First-principles data

Q: What does r2SCAN+U give for NbVF6 in P-1, #2?
A: The effective mass of conduction electrons along a direction inclined 10° to the reciprocal lattice vector a* is 7.1 m_e, the m_e* at 32° from c is 7.9 m_e and the effective electron mass at 33° to the ab-plane normal is 19 m_e.

Task: estimate the r2SCAN+rVV10 result for ZnMnTe2 in R3m, #160.
Answer: in-plane (ab) electron effective mass 0.80 m_e and m_e* along c 0.44 m_e

Q: What does r2SCAN+rVV10 give for RuOF2 in Pca2_1, #29?
A: The m_e* along c is 1.8 m_e and the electron effective mass m_e* along the a direction is 5.3 m_e.

Q: What does r2SCAN+U give for Na2FeO3 in P-1, #2?
A: The electron effective mass m_e* at 19° to [01−1] is 4.2 m_e, the electron effective mass m_e* at 5° to [101] is 7.6 m_e and the electron effective mass m_e* at 16° to [1−1−1] is 20 m_e.